BaIn2Ga2 (space group I4/mmm) | DFT-r2SCAN | Ga NQCC (absolute value) 22.2 MHz | highest ν_NQR(Ga) 11.1 MHz
SrAg2SiSeS3 (space group P1) | DFT-r2SCAN | electron band mass 0.28 m0
Y5In2Te2 (space group Cmce) | r2SCAN+rVV10 | average QTAIM atomic volume of Y 18.9 Å³ | average QTAIM atomic volume of In 38.1 Å³ | average QTAIM atomic volume of Te 41.7 Å³
C10H16ClN2S4Sb (space group P-1) | r2SCAN+rVV10 | splitting of the top two valence bands 0.00 eV
La3B2N3 (space group P2/m) | DFT-r2SCAN | CIELAB lightness L* 63 | a* value 0.00 | b* coordinate in CIELAB colour space 7 | chroma (C*_ab) 7
double perovskite NaHoNiWO6 | r2SCAN+U | VB1–VB2 splitting in the spin channel of the VBM 0.00 eV
MgW4Ir5 (space group P4/mmm) | DFT-r2SCAN | avg. Bader charge (Mg) 1.59 e | avg. Bader charge (W) 0.96 e | avg. Bader charge (Ir) -1.08 e
Y2Zr2O5Se2 (space group I4/mmm) | DFT-r2SCAN | m*_DOS (electrons) 1.6 m0 | effective DOS N_c (T = 300 K) 5.1e+19 cm^-3 | gap to the next-higher conduction band 0.02 eV | hole effective mass 0.73 m0 | density-of-states mass m_d* for holes 2.2 m0 | effective density of states in the valence band at 300 K 8.2e+19 cm^-3